DFT results

Compound; Case; Method; Average Bader charge per Al atom [e]; Average Bader charge per Sc atom [e]; Average Bader charge per Zn atom [e]; Average Bader charge per N atom [e]; Average Bader charge per O atom [e]
rocksalt Al0.75Sc0.25N co-doped with 8.33% Zn on the cation sublattice and 8.33% O on the anion sublattice; σ = 0, single SQS configuration, Al32Sc12Zn4N44O4; r²SCAN+rVV10; 2.53; 1.90; 1.18; -2.31; -1.67